LuScO₃ (lutetium scandate) (P6₃cm), calculated at 600 K by DFT (r2SCAN) => frequency below which heat is carried (50%) 54 cm-1, frequency below which heat is carried (90%) 227 cm-1
Ag₂SeO₄ (silver selenate) (Fddd), conduction-band electrons by HSE06 + SOC => Seebeck coefficient at 900 K (doping 1e+18 per cm³) -510 μV/K, Seebeck coefficient at 900 K (doping 1e+19 per cm³) -314 μV/K, Seebeck coefficient at 900 K (doping 1e+20 per cm³) -137 μV/K
CuMnCrS₄ (Imma), calculated at 300 K by DFT (r2SCAN) => median free path (heat carriers) 170 nm, median speed (heat carriers) 3.1 km/s, median lifetime (heat carriers) 43 ps
Cs₂PbO₃ (Cmcm), conduction-band electrons by HSE06 + SOC => Seebeck coefficient at 600 K (doping 1e+18 per cm³) -492 μV/K, Seebeck coefficient at 600 K (doping 1e+19 per cm³) -297 μV/K, Seebeck coefficient at 600 K (doping 1e+20 per cm³) -125 μV/K, Seebeck coefficient at 600 K (doping 1e+21 per cm³) -38 μV/K